Simulation summary

PBEsol run on Y2Rh3Au (space group R-3m), neutral point defect Y_{Rh}, 24-atom simulation cell finished: electronic density of states near the Fermi level (within about 0.4 eV) = 0.774 states/eV per atom
r2SCAN+SOC run on NbTi2Si2C5 (space group P3m1), neutral C vacancy (next to 3 Nb and 1 Si), 30-atom cell finished: electronic density of states near the Fermi level (within about 0.4 eV) = 0.320 states/eV per atom
r2SCAN run on Ti2InGa (space group P4/mmm), point defect Hf_{Ti}, 1/16 substitution finished: electronic density of states near the Fermi level (within about 0.4 eV) = 0.670 states/eV per atom
mTASK run on Sr2PdNi3As4 (space group P-4m2), Sb substituting for As (site 3 of 3), 25% Sb finished: electronic density of states near the Fermi level (within about 0.4 eV) = 0.527 states/eV per atom
v2-sregTM run on Sc4IrNiCu2 (space group R-3m), point defect Pt_{Ni}, 1/4 substitution finished: electronic density of states near the Fermi level (within about 0.4 eV) = 0.665 states/eV per atom
r2SCAN run on TiNb2Sb (space group P42/mmc), point defect Sn_{Sb}, 1/8 substitution finished: electronic density of states near the Fermi level (within about 0.4 eV) = 1.040 states/eV per atom
PBEsol run on LaNi2In (space group P63/mmc) finished: electronic density of states near the Fermi level (within about 0.4 eV) = 0.700 states/eV per atom
r2SCAN+rVV10 run on Ni3Si (space group Pm-3m) finished: electronic density of states near the Fermi level (within about 0.4 eV) = 0.595 states/eV per atom
r2SCAN+D3(BJ) run on TaWMo3S10 (space group Cm) finished: electronic density of states near the Fermi level (within about 0.4 eV) = 0.220 states/eV per atom
PBEsol run on Ni6CuGe (space group P-6m2), point defect Pt_{Ni} (site 1 of 2), 1/18 substitution finished: electronic density of states near the Fermi level (within about 0.4 eV) = 1.249 states/eV per atom, spin polarisation near the Fermi level = -27.77 %, total spin magnetic moment of the cell = 4.841 μB, maximum atom-resolved spin moment = 0.359 μB
r2SCAN run on Ti2MnFeRh2Al2 (space group P-4m2) finished: electronic density of states near the Fermi level (within about 0.4 eV) = 0.447 states/eV per atom, spin polarisation near the Fermi level = -79.49 %, maximum atom-resolved spin moment = 1.437 μB
r2SCAN+D3(BJ)-ATM run on TiAu2 (space group I4/mmm), point defect Sn_{Ti}, dopant: Sn, 20% finished: electronic density of states near the Fermi level (within about 0.4 eV) = 0.570 states/eV per atom, spin polarisation near the Fermi level = 42.48 %, total spin magnetic moment of the cell = 2.159 μB, maximum atom-resolved spin moment = 0.486 μB
HSE12 run on AuAg8In3 (space group P3m1), neutral point defect In_{Au}, 48-atom simulation cell (remark: doubtful) finished: electronic density of states near the Fermi level (within about 0.4 eV) = 0.197 states/eV per atom
HSE06 run on Zr3Co3Zn2Hg (space group Amm2) (remark: doubtful: the cell isn't fully relaxed) finished: electronic density of states near the Fermi level (within about 0.4 eV) = 0.448 states/eV per atom, spin polarisation near the Fermi level = 16.07 %, maximum atom-resolved spin moment = 1.956 μB, alloy formation enthalpy from the P-62m parent compounds ZrCoZn and ZrCoHg = -151.8 meV atom⁻¹
optB88-vdW run on Hf3TaS4Se4 (space group Cm), neutral point defect V_{Se} (site 1 of 4), 24-atom simulation cell finished: electronic density of states near the Fermi level (within about 0.4 eV) = 0.373 states/eV per atom
r2SCAN+rVV10 run on NbMoNi2Al4 (space group P-4m2), neutral point defect Ni_{Al} (next to 4 Al, 4 Nb and 4 Ni), 32-atom simulation cell finished: electronic density of states near the Fermi level (within about 0.4 eV) = 0.761 states/eV per atom
r2SCAN run on HfZr2V2N5 (space group R-3m), neutral N vacancy (next to 3 Hf and 3 V), 40-atom cell finished: electronic density of states near the Fermi level (within about 0.4 eV) = 0.503 states/eV per atom, spin polarisation near the Fermi level = 41.91 %, total spin magnetic moment of the cell = 13.55 μB, maximum atom-resolved spin moment = 1.682 μB
PBEsol run on La8SnSb3Te4 (space group R-3m), neutral point defect V_{La} (next to 3 Sb and 3 Te), 32-atom simulation cell finished: electronic density of states near the Fermi level (within about 0.4 eV) = 0.310 states/eV per atom
optB88-vdW run on Nb3VMo2Si2 (space group Pmm2) finished: electronic density of states near the Fermi level (within about 0.4 eV) = 0.742 states/eV per atom
PBEsol run on BaSrPdAg (space group F-43m), neutral point defect V_{Ba}, 32-atom simulation cell finished: electronic density of states near the Fermi level (within about 0.4 eV) = 0.456 states/eV per atom
PBEsol run on Ba3Au2In7 (space group C2/m), neutral Ba vacancy (16-fold site), 36-atom cell finished: electronic density of states near the Fermi level (within about 0.4 eV) = 0.494 states/eV per atom
SG4 run on TaAl2 (space group Pnma), point defect Zr_{Ta}, 1/8 substitution finished: electronic density of states near the Fermi level (within about 0.4 eV) = 0.390 states/eV per atom
HISS run on Ca3Mg3Pd5AuGa6 (space group P31m), far pair finished: electronic density of states near the Fermi level (within about 0.4 eV) = 0.322 states/eV per atom
r2SCAN run on Zr4PdAg (space group P4/mmm), neutral point defect Pd_{Ag}, 24-atom simulation cell finished: electronic density of states near the Fermi level (within about 0.4 eV) = 0.616 states/eV per atom